First-principles data

| Compound | Symmetry | Case | Functional | Remark | Result |
|---|---|---|---|---|---|
| TiP-type HfAs | - | +3% biaxial strain in the (0001) plane | LDA | - | calculated band gap 0.00 eV |
| Na2Fe2OSe2 | I4/mmm, no. 139 | spins up-down-up-down | LDA | doubtful | energy relative to the FM-initialized state -8.434 meV per Fe atom |
| WSn2S6 | C2/m, no. 12 | on the lattice of WV2S6 | rev-vdW-DF2 | - | density of states within about 0.2 eV of the Fermi energy 0.515 states/eV per atom |
| ordered Ba0.5Sr0.5O | P4/mmm, no. 123 | - | HISS | - | c33 159.2 GPa; c44 46.11 GPa; Poisson's ratio (Voigt–Reuss–Hill average) 0.268; longitudinal acoustic velocity (polycrystalline average) 5.226 km s⁻¹; vt (polycrystal) 2.944 km s⁻¹; Debye temperature from elastic constants 364.8 K |
| ordered HfGe0.5Si0.5O4 | P2/m, no. 10 | on the lattice of Hf2SnSiO8 | TPSS | - | electron effective mass m* 0.39 mₑ |
| PbGe8Si3 | P3m1 | - | PBEsol | - | E_f 0.12 eV atom⁻¹ |
| matlockite-type BaFI | - | - | WC | - | lowest zone-center optical phonon frequency (negative if imaginary) 65.99 cm^-1 |
| In2Al3P5 | R3m | -2% biaxial strain in the (0001) plane | PBEsol | - | lattice parameter a 3.902 Å; c lattice constant 49.44 Å; mass density 3.558 g/cm^3; mean nearest-neighbor separation 2.396 Å; shortest center-to-vertex distance in the P coordination polyhedron 2.349 Å; largest P–ligand distance in the first coordination shell 2.537 Å |
| NbMo2Se2Te4 | P3m1, no. 156 | - | vdW-DF-cx | - | density of states within about 0.2 eV of the Fermi energy 0.520 states/eV per atom |
| Hf6RuTeSe | P-6, no. 174 | - | r2SCAN | - | density of states within about 0.2 eV of the Fermi energy 0.525 states/eV per atom |
| BaIn2O4 | R-3m, no. 166 | - | vdW-DF2 | - | shear modulus (VRH average) 25.85 GPa; E_Hill 69.75 GPa; c11 90.76 GPa; c12 56.30 GPa; c13 69.03 GPa |
| GaAlN2 | P-3m1 | - | HSE06+BSE | - | refractive index n at 589 nm with electron-hole interaction 2.351 |